Compound; Case; Functional; Remark; Total-energy difference E_surface layer − E_6th layer [eV]; Energy change on moving the atom from the sixth layer to the second layer [eV]; Energy change on moving the atom from the sixth layer to the third layer [eV]; E_seg(6→4), negative = favourable [eV]
clean InAs(110); neutral Sb atom on As's site, 1.57 nm² cell; RPBE//r2SCAN+rVV10; r2SCAN+rVV10 missed its lab check; -0.33; -0.05; -0.08; 0.00